bare (0001) surface of α-Al2O3, intact adsorbed SiH2(NEt2)2, adsorbate coverage of 0.73 per nm² | r2SCAN on r2SCAN+rVV10 geometries (remark: partly dissociated, with a bond stretched by over 18%) | adsorbate-induced VL shift vs. the surface before adsorption -0.45 eV
α-cristobalite SiO2(101) surface with 4.9 Si-CH3 groups per nm², reacted O3 (turned into CH3O3 (with CH3 from the slab, on Si)), adsorbate coverage of 0.61 per nm² | r2SCAN on r2SCAN+rVV10 geometries (remark: other products may be lower) | adsorbate-induced VL shift vs. the surface before adsorption -0.09 eV
bare Si(100), with buckled dimers (p(2×2)), intact adsorbed iPrOH, coverage 0.85 per nm² | r2SCAN on r2SCAN+rVV10 geometries | adsorbate-induced VL shift vs. the surface before adsorption -1.03 eV
amorphous InGaZnO4 with 6.9 OH per nm², adsorbed product of the step O-WF5* + H2O → O-WF4(OH)* + HF (earlier: WF6 binds at O-H and loses F as HF), coverage 0.86 per nm² | r2SCAN on r2SCAN+rVV10 geometries (remark: one small patch, and a learned potential made the glass; the surface is metastable, as it has a lower form; the product may have lower forms) | adsorbate-induced VL shift vs. the surface before adsorption 0.33 eV
HfO2(-111) (monoclinic, hydroxylated, 2.3 terminal OH nm⁻² + 2.3 bridging OH nm⁻²), intact adsorbed Mo(CO)6, adsorbate coverage of 0.76 per nm² | r2SCAN on r2SCAN+rVV10 geometries (remark: a bond of the surface opens) | adsorbate-induced VL shift vs. the surface before adsorption 0.35 eV
β-Si3N4(0001) with 6.0 NH2 and 6.0 NH per nm², adsorbed product of the step N-H* + Si(nPr)(OMe)3 → N-Si(nPr)(OMe)2* + MeOH, coverage 0.67 per nm² | r2SCAN on r2SCAN+rVV10 geometries (remark: the product may have lower forms) | adsorbate-induced VL shift vs. the surface before adsorption 0.14 eV